Computed values

With PBEsol, we obtain for the P21/c monoclinic phase of HfO$_{2}$ with Y dopants on 12.5% of cation sites and Ta co-dopants on 12.5% (fully relaxed, single Hf$_{24}$Y$_{4}$Ta$_{4}$O$_{64}$ SQS) (remark: not checked against measurements) a total energy relative to the ferroelectric orthorhombic phase (Pca21) of -42.4 meV per formula unit.
With PBEsol, we obtain for non-polar orthorhombic (Pbcn) HfO2 with Y on 6.25% of the cation sites and Nb on 6.25% of the cation sites (stress-free, one quasi-random Hf28Y2Nb2O64 cell) (remark: not checked against measurements) a total energy relative to the ferroelectric orthorhombic phase (Pca21) of 59.8 meV per formula unit.
Calculations on non-polar orthorhombic (Pbcn) HfO2 with Sr on 6.25% of the cation sites and compensating vacancies on 3.12% of the O sites, with the dopants filling adjacent cation planes in turn, normal to the polar phase's b axis (no external stress, supercell composition Hf$_{30}$Sr$_{2}$O$_{62}$) with r²SCAN+rVV10 (remark: not checked against measurements) yield a total energy relative to the ferroelectric orthorhombic phase (Pca21) of 108.0 meV per formula unit.
With HSE06 on r²SCAN+rVV10 geometries, we obtain for baddeleyite-type (P21/c) ZrO$_{2}$ with Si substituting 6.25% of the cations and uncompensated vacancies on 3.12% of the O sites (fully relaxed, single Zr$_{30}$Si$_{2}$O$_{62}$ SQS) (remark: not checked against measurements) a total energy relative to the ferroelectric orthorhombic phase (Pca21) of -50.8 meV per formula unit.
Calculations on antipolar orthorhombic HfO$_{2}$ (space group Pbca) in which aluminum and gadolinium substitute for 3.12% and 3.12% of the cations, respectively, and 1.56% of the oxygen sites are left empty to compensate (fully relaxed, single Hf$_{30}$AlGdO$_{63}$ SQS) with r²SCAN+rVV10 (remark: not checked against measurements) yield a total energy relative to the ferroelectric orthorhombic phase (Pca21) of -21.0 meV per formula unit.
Calculations on tetragonal Hf$_{0.5}$Zr$_{0.5}$O$_{2}$ in P42/nmc with Y at 12.5% and Ge at 6.25% of the cation sites and O vacancies at 3.12% of the O sites for charge neutrality (fully relaxed, single Hf$_{13}$Zr$_{13}$Y$_{4}$Ge$_{2}$O$_{62}$ SQS) with LDA (remark: the same calculation in r2SCAN+rVV10 missed its lab check) yield a total energy relative to the ferroelectric orthorhombic phase (Pca21) of -52.7 meV per formula unit.
Calculations on antipolar orthorhombic (Pbca) ZrO2 with Gd on 3.12% of the cation sites and Nb on 3.12% of the cation sites (stress-free, one quasi-random Zr30GdNbO64 cell) with LDA (remark: not checked against measurements) yield a total energy relative to the ferroelectric orthorhombic phase (Pca21) of -13.8 meV per formula unit.
Calculations on tin-doped Hf$_{0.5}$Zr$_{0.5}$O$_{2}$, monoclinic P21/c polymorph, 12.5% cation-site doping (fully relaxed, single Hf$_{14}$Zr$_{14}$Sn$_{4}$O$_{64}$ SQS) with HSE06 on r²SCAN+rVV10 geometries (remark: not checked against measurements) yield a total energy relative to the ferroelectric orthorhombic phase (Pca21) of -55.1 meV per formula unit.
With PBEsol, we obtain for antipolar orthorhombic (Pbca) Hf0.5Zr0.5O2 with Ga on 18.8% of the cation sites and compensating vacancies on 4.69% of the O sites (stress-free, one quasi-random Hf13Zr13Ga6O61 cell) (remark: not checked against measurements) a total energy relative to the ferroelectric orthorhombic phase (Pca21) of -7.7 meV per formula unit.
Calculations on antipolar orthorhombic (Pbca) HfO2 with Sn on 3.12% of the cation sites and uncompensated vacancies on 3.12% of the O sites (stress-free, one quasi-random Hf31SnO62 cell) with r²SCAN+rVV10 (remark: not checked against measurements) yield a total energy relative to the ferroelectric orthorhombic phase (Pca21) of -9.4 meV per formula unit.
Calculations on tetragonal (P42/nmc) ZrO2 with Gd on 18.8% of the cation sites and compensating vacancies on 4.69% of the O sites (stress-free, one quasi-random Zr26Gd6O61 cell) with r2SCAN (remark: the same calculation in r2SCAN+rVV10 missed its lab check; the polar phase is strongly distorted; a more distorted form of the stress-free polar phase is lower; the tetragonal cell has distorted in this method; nearer to cubic than to tetragonal) yield a total energy relative to the ferroelectric orthorhombic phase (Pca21) of -66.3 meV per formula unit.
Calculations on t-HfO$_{2}$:Sr (P42/nmc) with 9.38% Sr on the cation sublattice and 4.69% charge-compensating V_O on the O sublattice (fully relaxed, single Hf$_{29}$Sr$_{3}$O$_{61}$ SQS) with r²SCAN+rVV10 (remark: this method missed its lab check; the polar phase is strongly distorted; the tetragonal cell is distorted, and is tetragonal only on average) yield a total energy relative to the ferroelectric orthorhombic phase (Pca21) of -72.8 meV per formula unit.
Calculations on tetragonal ZrO$_{2}$ in P42/nmc with Gd at 12.5% and Ti at 6.25% of the cation sites and O vacancies at 3.12% of the O sites for charge neutrality (fully relaxed, single Zr$_{26}$Gd$_{4}$Ti$_{2}$O$_{62}$ SQS) with HSE06 on r²SCAN+rVV10 geometries (remark: the same calculation in r2SCAN+rVV10 missed its lab check; the polar phase is strongly distorted) yield a total energy relative to the ferroelectric orthorhombic phase (Pca21) of -28.0 meV per formula unit.
With LDA, we obtain for vacancy-compensated Co-doped HfO$_{2}$ (monoclinic, P21/c) with 6.25% Co on cation sites and 3.12% vacancies on O sites (fully relaxed, single Hf$_{30}$Co$_{2}$O$_{62}$ SQS) (remark: not checked against measurements) a total energy relative to the ferroelectric orthorhombic phase (Pca21) of -55.9 meV per formula unit.
With LDA, we obtain for Ni-substituted Pbca HfO$_{2}$ (antipolar orthorhombic), Ni/(all cations) = 3.12%, compensating O vacancy site fraction = 1.56% (fully relaxed, single Hf$_{31}$NiO$_{63}$ SQS) (remark: not checked against measurements) a total energy relative to the ferroelectric orthorhombic phase (Pca21) of -9.7 meV per formula unit.
Calculations on vacancy-compensated Ga-doped ZrO$_{2}$ (monoclinic, P21/c) with 12.5% Ga on cation sites and 3.12% vacancies on O sites (fully relaxed, single Zr$_{28}$Ga$_{4}$O$_{62}$ SQS) with LDA (remark: not checked against measurements; the polar phase is strongly distorted) yield a total energy relative to the ferroelectric orthorhombic phase (Pca21) of -13.2 meV per formula unit.
Calculations on Hf$_{0.5}$Zr$_{0.5}$O$_{2}$ in the tetragonal P42/nmc phase with 6.25% anion-site N substitution and compensating vacancies on 3.12% of the O sites (fully relaxed, single Hf$_{16}$Zr$_{16}$O$_{58}$N$_{4}$ SQS) with HSE06 on r²SCAN+rVV10 geometries (remark: the same calculation in r2SCAN+rVV10 missed its lab check) yield a total energy relative to the ferroelectric orthorhombic phase (Pca21) of 11.6 meV per formula unit.
With r2SCAN, we obtain for monoclinic (P21/c) ZrO2 with Gd on 6.25% of the cation sites, Ti on 3.12% of the cation sites and compensating vacancies on 1.56% of the O sites (stress-free, one quasi-random Zr29Gd2TiO63 cell) (remark: not checked against measurements) a total energy relative to the ferroelectric orthorhombic phase (Pca21) of -44.6 meV per formula unit.
Calculations on non-polar orthorhombic (Pbcn) HfO2 with Zr on 50% of the cation sites, with the dopants filling adjacent cation planes in turn, normal to the polar phase's b axis (no external stress, supercell composition Hf$_{16}$Zr$_{16}$O$_{64}$) with r2SCAN (remark: not checked against measurements) yield a total energy relative to the ferroelectric orthorhombic phase (Pca21) of 46.0 meV per formula unit.
With r2SCAN, we obtain for La-doped t-ZrO$_{2}$ (P42/nmc, 6.25% cation substitution, 1.56% of O sites vacant for charge compensation, dopants filling successive cation planes normal to the polar-phase c axis) (no external stress, supercell composition Zr$_{30}$La$_{2}$O$_{63}$) (remark: the same calculation in r2SCAN+rVV10 missed its lab check) a total energy relative to the ferroelectric orthorhombic phase (Pca21) of 2.9 meV per formula unit.
With r²SCAN+rVV10, we obtain for P21/c monoclinic HfO$_{2}$ doped with Zr on 25% of cation sites, dopants filling adjacent cation planes in turn, planes normal to b of the polar phase (no external stress, supercell composition Hf$_{24}$Zr$_{8}$O$_{64}$) (remark: not checked against measurements) a total energy relative to the ferroelectric orthorhombic phase (Pca21) of -41.3 meV per formula unit.
Calculations on Ca/Mo-codoped HfO$_{2}$ in the antipolar Pbca phase, 6.25 cation% Ca and 6.25 cation% Mo (fully relaxed, single Hf$_{28}$Ca$_{2}$Mo$_{2}$O$_{64}$ SQS) with LDA (remark: not checked against measurements) yield a total energy relative to the ferroelectric orthorhombic phase (Pca21) of -15.0 meV per formula unit.
With HSE06 on r²SCAN+rVV10 geometries, we obtain for layer-doped antipolar Pbca ZrO$_{2}$ (12.5% Ce on a cation basis, filling in turn neighboring cation planes whose normal is the polar phase's b axis) (no external stress, supercell composition Zr$_{28}$Ce$_{4}$O$_{64}$) (remark: not checked against measurements) a total energy relative to the ferroelectric orthorhombic phase (Pca21) of 0.9 meV per formula unit.
With LDA, we obtain for Ta/N co-substituted tetragonal HfO$_{2}$ of space group P42/nmc, with Ta on 12.5% of cation sites and N on 6.25% of anion sites (fully relaxed, single Hf$_{28}$Ta$_{4}$O$_{60}$N$_{4}$ SQS) (remark: the same calculation in r2SCAN+rVV10 missed its lab check; the tetragonal cell is distorted, and is tetragonal only on average) a total energy relative to the ferroelectric orthorhombic phase (Pca21) of 60.8 meV per formula unit.